crystal & symmetry & case & functional & remark & result \\
\hline
monoclinic HfO₂ & - & complex of a vacant Hf site and the H interstitial, total magnetization (μB): 1 for q = -2, 0 for q = -3 & HSE06 & one charge is never the lowest (negative U) & transition level ε(-3/-2) measured from the VBM 1.57 eV; transition level ε(-3/-2) measured down from the CBM 4.15 eV \\
α-quartz SiO2 & P3221 & Hf on Si's site next to interstitial Na, in its lowest form at each charge & r2SCAN & not checked against measurements & relaxation volume at charge +1, Fermi level at the top of the valence band 35.9 Å^3; relaxation volume at charge +1, Fermi level at the bottom of the conduction band 50.8 Å^3; dΔE_f/dε for (001) in-plane biaxial strain (positive in tension), q = +1, εF = 0 at the VBM -160 meV/%; dE_f/dε for uniaxial stress ∥ [100] (ε > 0 in tension, q = +1, EF = E_VBM, min. over orientations) -111 meV/%; strain coefficient of the formation energy (tension positive) for uniaxial loading along [100] with free lateral relaxation, most positive over orientations, charge +1, Fermi level at EV 17 meV/% \\